Pb$_2$CrN$_2$ (I4/mmm, no. 139) by rev-vdW-DF2 => density of states within about 0.2 eV of the Fermi level 0.356 states/eV per atom, largest spin moment on one atom 2.148 μB
ZrSiCSn (Pmm2, no. 25), on the lattice of GeSiCSn by r2SCAN meta-GGA => density of states within about 0.2 eV of the Fermi level 0.590 states/eV per atom, mean Fermi velocity 3.611 10⁵ m/s
Be$_2$CrCo (Fm-3m, no. 225) by GGA-PBE => density of states within about 0.2 eV of the Fermi level 0.868 states/eV per atom, mean Fermi velocity 3.487 10⁵ m/s, spin polarisation near the Fermi level 16.95 %, largest spin moment on one atom 2.160 μB
HgBa$_2$CdO$_4$ (P4/mmm, no. 123), on the lattice of HgBa2CuO4 by GGA-PBEsol => density of states within about 0.2 eV of the Fermi level 0.256 states/eV per atom
LiCuPbN$_2$ (P-4m2, no. 115) by GGA-PBEsol (remark: doubtful) => density of states within about 0.2 eV of the Fermi level 0.160 states/eV per atom
LuIn3 (Pm-3m) by GGA-PBEsol (remark: doubtful) => density of states within about 0.2 eV of the Fermi level 0.414 states/eV per atom
Pt (Fm-3m, no. 225) by GGA-PBE => density of states within about 0.2 eV of the Fermi level 1.900 states/eV per atom, mean Fermi velocity 4.002 10⁵ m/s
TaMoS$_2$Te$_2$ (P-6m2, no. 187) by DFT-LDA => density of states within about 0.2 eV of the Fermi level 0.636 states/eV per atom
TaNb (Cmmm, no. 65), on the lattice of TaW by GGA-PBE => density of states within about 0.2 eV of the Fermi level 1.332 states/eV per atom, mean Fermi velocity 5.588 10⁵ m/s
InPbSi (P6$_3$/mmc, no. 194), at 1.5 GPa by r2SCAN meta-GGA => density of states within about 0.2 eV of the Fermi level 0.406 states/eV per atom
Pd$_2$GeSi (Pmn2$_1$, no. 31), -2% biaxial strain in the (100) plane by GGA-PBEsol => density of states within about 0.2 eV of the Fermi level 0.228 states/eV per atom, energy relative to the unstrained cell 3.862 meV/atom, mean in-plane stress, positive in tension -2.570 GPa
HfTiN (Cmmm, no. 65) by PW91 => density of states within about 0.2 eV of the Fermi level 0.464 states/eV per atom